breakdown of CHC already adsorbed on Ni/Si-terminated NiSi(111) into CH* and adsorbed C was studied in RPBE//rev-vdW-DF2 (remark: the saddle has no imaginary mode on a rigid slab; the surface itself rearranges; the barrier may be too low, as DFT didn't follow the whole path), where its reaction barrier measured from the adsorbed reactant equals 1.57 eV. the loss of Cl from the adsorbed amidinate complex Al(Me-amd)Cl to form Al(Me-amd)* + Cl* on NiAl(110) with a mixed Al–Ni top layer (Me-amd: N,N'-dimethylacetamidinate) was studied in RPBE//rev-vdW-DF2 (remark: the top lies below the separated reactants or products), where its reaction barrier measured from the adsorbed reactant equals 0.16 eV. the dissociation of adsorbed N2H4 into adsorbed NH2NH and H on NH-precovered Ru(0001) (9.8 NH per nm²) (1.02 nm² cell) was studied in r²SCAN+rVV10//rev-vdW-DF2 (remark: the same calculation in rev-vdW-DF2 missed its lab check on clean surfaces' barriers; the layer rearranges into a higher form than its reference, and a lower one may exist), where its reaction barrier measured from the adsorbed reactant equals 1.23 eV, its reverse activation barrier from the separately adsorbed products equals 0.87 eV, its transition-state energy relative to the gas-phase reactant equals 0.25 eV and its transition-state energy relative to that on the clean surface, both referenced to the gas phase equals 1.24 eV. Within rev-vdW-DF2, the reaction CH2NCH* → CH2N* + CH* on Mo/Si-terminated tetragonal MoSi2(110) (remark: this method missed its lab check) is found to have a reaction barrier measured from the adsorbed reactant of 0.92 eV. Within r²SCAN+rVV10//rev-vdW-DF2, the SiHI* → SiH* + I* step on the Si-terminated IrSi(011) slab (axes b < a < c) (remark: the same calculation in rev-vdW-DF2 missed its lab check) is found to have a reaction barrier measured from the adsorbed reactant of 0.44 eV. the reaction Si(CH3)(OC(CH3)(CHC(CH3)(O)))* → acac* + SiCH3* on Co(0001) (acac: acetylacetonate) was studied in r²SCAN+rVV10//rev-vdW-DF2 (remark: the same calculation in rev-vdW-DF2 missed its lab check), where its reaction barrier measured from the adsorbed reactant equals 0.68 eV. the reaction Mo(CH2CHCH2)Cp(CO)2* → Mo(cyclo[CCHCHCHCH])(CH2CHCH2)(CO)2* + H* on Mo(110) precovered with 1.7 CH2CHCH2 per nm² (1.75 nm² cell) was studied in rev-vdW-DF2 (remark: this method missed its lab check on clean surfaces' barriers; an adsorbed state may be short-lived), where its reaction barrier measured from the adsorbed reactant equals 1.12 eV. Within r²SCAN+rVV10//rev-vdW-DF2, the surface reaction CH3CC(ads) → CH3C(ads) + C(ads) on aluminum-terminated γ-TiAl(110) (remark: the same calculation in rev-vdW-DF2 missed its lab check; the slab's lower magnetic state isn't used) is found to have a reaction barrier measured from the adsorbed reactant of 1.28 eV. Within optB88-vdW//rev-vdW-DF2, the reaction CH3CH2CH2* → CH3CH2CH* + H* on N-terminated ε-TaN(10-11) (remark: the same calculation in rev-vdW-DF2 missed its lab check) is found to have a reaction barrier measured from the adsorbed reactant of 0.82 eV. the elementary step CH3CH2CC* → CH3CHCC* + H* at the Co/Si-terminated (110) surface of CoSi2 was studied in RPBE//rev-vdW-DF2, where its reaction barrier measured from the adsorbed reactant equals 1.09 eV. Within rev-vdW-DF2, the reaction Hhfac* → hfac* + H* on Al-terminated θ-CuAl2(001) (Hhfac: hexafluoroacetylacetone (enol), hfac: hexafluoroacetylacetonate) (remark: this method missed its lab check) is found to have a reaction barrier measured from the adsorbed reactant of 0.75 eV and a transition-state energy relative to the gas-phase reactant of -2.25 eV. Within rev-vdW-DF2, the rearrangement of surface-bound C6 from its cyclic to its open-chain isomer on the Al-terminated (100) facet of RuAl (chain-C6: a chain of bare carbon atoms, ring-C6: a ring of bare carbon atoms) (remark: this method missed its lab check) is found to have a reaction barrier measured from the adsorbed reactant of 0.39 eV. Within rev-vdW-DF2, the elementary step *Ti(NH2)Cl3 → *Ti(HCl)(NH)Cl2 on the N/Ti-terminated (100) surface of TiN (remark: this method missed its lab check) is found to have a reaction barrier measured from the adsorbed reactant of 2.75 eV. decomposition of adsorbed RhH(PF3) to adsorbed RhH and adsorbed PF3 on the Rh(111) surface was studied in rev-vdW-DF2 (remark: this method missed its lab check; a ligand is bound by another atom than usual), where its reaction barrier measured from the adsorbed reactant equals 0.18 eV. CH2CH* → CH2* + CH* on Ni-terminated δ-Ni2Si(100) (b < a < c) was studied in rev-vdW-DF2 (remark: this method missed its lab check), where its reaction barrier measured from the adsorbed reactant equals 1.30 eV. the transfer of hfac from adsorbed Ir(hfac)(CO)2 to the Ir(211) surface to leave adsorbed Ir(CO)2 (hfac: hexafluoroacetylacetonate) was studied in r²SCAN+rVV10//rev-vdW-DF2 (remark: the same calculation in rev-vdW-DF2 missed its lab check), where its reaction barrier measured from the adsorbed reactant equals 0.34 eV and its transition-state energy relative to the gas-phase reactant equals -4.67 eV. the reaction N2H4* → 2 NH2* on Cu(111) was studied in optB88-vdW//rev-vdW-DF2 (remark: the same calculation in rev-vdW-DF2 missed its lab check), where its reaction barrier measured from the adsorbed reactant equals 0.78 eV and its transition-state energy relative to the gas-phase reactant equals -0.05 eV. CH3NCCH2* decomposition to CH3NC* + CH2* on an Si-terminated MnP-type RhSi(011) slab with axes labelled so that b < a < c was studied in r²SCAN+rVV10//rev-vdW-DF2 (remark: the same calculation in rev-vdW-DF2 missed its lab check), where its reaction barrier measured from the adsorbed reactant equals 1.51 eV and its transition-state energy relative to the gas-phase reactant equals -1.04 eV. the reaction Mo(N(CH3)2)* → Mo(CH3NCH2)* + H* on Mo/N-terminated β-Mo2N(001) was studied in rev-vdW-DF2 (remark: this method missed its lab check; the barrier may be too low, as DFT didn't follow the whole path), where its reaction barrier measured from the adsorbed reactant equals 0.87 eV. SiIN(C(CH3)(NCH3))(CH3)* → Me-amd* + SiI* on the Co/Si-terminated CoSi(100) surface (Me-amd: N,N'-dimethylacetamidinate) was studied in RPBE//rev-vdW-DF2 (remark: an adsorbate has partly split; close to its periodic image, so may depend on the cell's size), where its reaction barrier measured from the adsorbed reactant equals 0.31 eV. Cl atom transfer from adsorbed SiCl2 to the Si-terminated C54-TiSi2(111) surface, leaving SiCl* was studied in RPBE//rev-vdW-DF2 (remark: the saddle has no imaginary mode on a rigid slab; the surface itself rearranges), where its reaction barrier measured from the adsorbed reactant equals 0.75 eV and its transition-state energy relative to the gas-phase reactant equals -0.51 eV. Within rev-vdW-DF2, the reaction Ru(CH3C(O)CC(CH3)O)(acac)(CO)2* → Ru(acac)(CO)2* + CH3C(O)CC(CH3)O* on Ru/Si-terminated CsCl-type RuSi(110) (acac: acetylacetonate) (remark: this method missed its lab check) is found to have a reaction barrier measured from the adsorbed reactant of 0.09 eV. *AlHBr2 → *AlBr2 + *H on Al3Ta(110) (Al-terminated) was studied in optB88-vdW//rev-vdW-DF2 (remark: the same calculation in rev-vdW-DF2 missed its lab check; the top lies below the separated reactants or products), where its reaction barrier measured from the adsorbed reactant equals 0.57 eV and its transition-state energy relative to the gas-phase reactant equals -1.73 eV. the reaction Co(iPr-dad)* → Co* + iPr-dad* on Al/Co-terminated CoAl(110) (iPr-dad: 1,4-diisopropyl-1,4-diazabutadiene) was studied in r²SCAN+rVV10//rev-vdW-DF2 (remark: the same calculation in rev-vdW-DF2 missed its lab check; the energy of spin polarization is rev-vdW-DF2's; the program warned about an electronic state; may be too high, as its change with spin is borrowed; DFT didn't follow the whole path; the slab's lower magnetic state isn't used), where its reaction barrier measured from the adsorbed reactant equals 1.21 eV.